compound & space group & functional & V/N [A^3/atom] \\
\hline
In2Ga3As5 & C2 & PBEsol & 24.7 \\